DFT results

r²SCAN+rVV10 predicts that Hg2CdTe2S(100) surface in Imm2 has a specific surface energy of 0.32 J m-2.

r²SCAN gives K2NaAs in P63/mmc a net spin moment of 0.00 Bohr magnetons per atom.

r²SCAN predicts that A15 V3As in Pm-3n has a phonon-limited resistivity at room temperature along the most conductive direction (r2SCAN, with any spin-orbit correction) of 75.38 μΩ·cm.

HSE06+D3 gives CrVO4-type InVO4 a computed E_gap of 4.85 eV.

PBEsol predicts that ScTe in P63/mmc (wavelength: 555, thickness: 200) has a plasma energy (minimum over polarisation directions) of 1.77 eV, a ratio of the second-largest to the largest principal plasma energy of 1, a reflectance R at λ = 555 nm of 25 %, a −Re(ε)/Im(ε) at a wavelength of 555 nm of 0.00, a perceptual lightness L* of 59.3 and an a* (CIE 1976 L*a*b*) of 9.

Boltzmann equation in the hybrid HSE06 gives Mn2TiO6 in P-31m a fractional contribution of the wave-like channel to κph at room temperature (BTE, HSE06 force constants) of 5.00 % and a mean fractional phonon linewidth ⟨Γ/ω⟩ at room temperature from HSE06 of 1.7 %.

r²SCAN+rVV10 gives Sc4SbTe4 in C2/m a ratio of the second-largest to the largest principal plasma energy of 0.95, a flat-surface absorptance averaged over the solar spectrum of 64 %, a visible light transmission (VLT) at 10 nm film thickness of 38 %, a −Re(ε)/Im(ε) at a wavelength of 633 nm of 0.00, a reflectance R at λ = 633 nm of 37 % and a reflectivity difference ΔR between polarisations at λ = 633 nm of 4 points.

r²SCAN+U predicts that Na2USe3 in C2/m has a mass density of 5.45 g/cc and a signed distance to the hull of all other phases (positive above) of -66 meV atom⁻¹.

r²SCAN gives Tm6Ni2Ge in Immm a mass density of 9.68 g/cc and a total density of states (TDOS) at EF of 0.81 per eV per atom.

HSE06 with spin-orbit coupling where it matters, at 300 K predicts that orthorhombic La2TiO5 (carriers: electrons) has an electron density-of-states effective mass (HSE06) of 4.03 m0.

r²SCAN predicts that BiNiIO6 in P-31c has a G of 63 GPa and a Young's modulus of 165 GPa.

HSE06 predicts that MgFeGaO4 in Imma has a computed direct band gap of 3.64 eV and a computed electronic band gap Eg with SOC included of 3.64 eV.